Computed values

SiO2 layer on Si(001) (model no. 2), Si dangling bond (backed by three Si, a centre of the Pb family) near the interface, 1.2 Å into the Si from interface 2, total charge 0, reaction: Si-H + H2O → Si-OH + H2; r²SCAN + transition-state theory with a kT/h prefactor (remark: one path at one site in one model; a route with other bond changes is lower; not checked against measurements); log10 of the ZPE-corrected forward rate constant in s⁻¹ at 125 °C: -8.1; log10 of the ZPE-corrected forward rate constant in s⁻¹ at 400 °C: 0.7; zero-point-corrected log10 of the reverse reaction rate in s⁻¹ at 125 °C: -13.8; zero-point-corrected log10 of the reverse reaction rate in s⁻¹ at 400 °C: -2.7
C dangling bond (backed by three Si, a C adatom on the hollow site) near the interface of SiO2 on the polar faces of 4H-SiC (model 4), 0.5 Å into the amorphous SiO2 from interface 1, the Si face, (0001), of 4H-SiC against SiO2, total charge 0, reaction: C• + H2 → C-H + H; HISS + transition-state theory with a kT/h prefactor (remark: one path at one site in one model; the released atom ends up bonded, not free; the same calculation in HSE06 missed its lab check); log10 of the ZPE-corrected forward rate constant in s⁻¹ at 125 °C: 7.4; log10 of the ZPE-corrected forward rate constant in s⁻¹ at 400 °C: 9.9; zero-point-corrected log10 of the reverse reaction rate in s⁻¹ at 125 °C: -22.6; zero-point-corrected log10 of the reverse reaction rate in s⁻¹ at 400 °C: -7.9
near-interface Ge dangling-bond defect backed by one Ge and two Si at SiO2 on relaxed Si0.75Ge0.25(001), 0.9 Å into the Si0.75Ge0.25 from interface 1, total charge +1, reaction: Ge-H + H on an anion → bare Ge + H2; HISS + transition-state theory with a kT/h prefactor (remark: one path at one site in one model; the reactants have a lower arrangement; the same calculation in HSE06 missed its lab check); log10 of the ZPE-corrected forward rate constant in s⁻¹ at 125 °C: 9.4; log10 of the ZPE-corrected forward rate constant in s⁻¹ at 400 °C: 11.1
Si dangling bond with two Si and one O back bonds near the interface of Si(001) with a HfO2/SiO2 stack, 0.6 Å into the Si from interface 1, the upper (001) face of Si against SiO2, total charge 0, reaction: Si• + H2O → Si-OH + H; RPBE + transition-state theory with a kT/h prefactor (remark: one path at one site in one model; the released atom ends up bonded, not free; an end point may not be fully relaxed; not checked against measurements); log10 of the ZPE-corrected forward rate constant in s⁻¹ at 125 °C: -9.4; log10 of the ZPE-corrected forward rate constant in s⁻¹ at 400 °C: 0.0; zero-point-corrected log10 of the reverse reaction rate in s⁻¹ at 125 °C: 6.2; zero-point-corrected log10 of the reverse reaction rate in s⁻¹ at 400 °C: 9.2
O vacancy in the vicinity of the a-InGaZnO4/a-SiO2 interface (model no. 2), 1.8 Å into the amorphous SiO2 from interface 1, total charge 0, reaction: Si-Si + HF → Si-F + H-Si; HSE06 + transition-state theory with a kT/h prefactor (remark: one path at one site in one model; may include a change elsewhere in the stack; the reactants have a lower arrangement; not checked against measurements); log10 of the ZPE-corrected forward rate constant in s⁻¹ at 125 °C: 0.7; log10 of the ZPE-corrected forward rate constant in s⁻¹ at 400 °C: 5.9